Q: What does CCSD(T)//ωB97X-D3(BJ) give for the gas-phase dissociation NbO2F → NbO2 + F (remark: not checked against measurements; some of this molecule's thresholds have a large triples correction)?
A: The D_0 is 6.04 eV.

Task: estimate the r²SCAN result for As on O's site in β-Ga2O3 (C2/m) (on the O site with 3 Ga neighbours at a mean 1.91 Å, net spin 1 μB at charge +2 and 0 μB at charge +1, in a metastable form at charge +1) (remark: one charge is never the lowest (negative U); such barriers missed their lab check, and real ones can be far lower).
Answer: height of the crossing point above the initial-state minimum in the configuration coordinate diagram, electron capture at q = +2 0.09 eV and Marcus barrier for electron capture in charge state +2 0.09 eV

Q: What does HSE give for the Ni_i defect in hexagonal gallium(III) nitride (overall spin moment 2 μB when the defect charge is +2, 1 μB when it is +1) (remark: such barriers missed their lab check, and real ones can be far lower)?
A: The height of the crossing point above the initial-state minimum in the configuration coordinate diagram, electron capture at q = +2 is 0.71 eV, the Marcus barrier for electron capture in charge state +2 is 0.27 eV, the ΔEb for hole capture, q = +1 (classical, from potential energy curves along the configuration coordinate) is 0.03 eV and the Marcus barrier height for hole trapping at the defect with charge +1 is 0.03 eV.

Task: estimate the GGA-PBEsol result for orthorhombic BaIn2 (Imma, No. 74) (r2SCAN-relaxed structure, a < b < c).
Answer: a-axis ρ₀λ figure of merit in the constant-mean-free-path approximation 36.6 ×10⁻¹⁶ Ω m², b-axis ρ₀λ figure of merit in the constant-mean-free-path approximation 66.6 ×10⁻¹⁶ Ω m², product of bulk resistivity and electron mean free path for current along c, with constant mean free path 61.8 ×10⁻¹⁶ Ω m² and product of bulk resistivity and electron mean free path ρ0λ (constant λ, conductivity averaged over directions) 51.2 ×10⁻¹⁶ Ω m²